Cl at the W Σ3 (111) symmetric tilt GB with [1$\bar{1}$0] tilt axis (bcc), one solute atom per 0.70 nm² / RPBE (remark: only its sign in r2SCAN was checked against measurements) / effect of solute on work of separation, per solute atom, Rice-Wang (positive = cohesion-enhancing, negative = embrittling), ground-state solute site on either fracture surface: -4.98 eV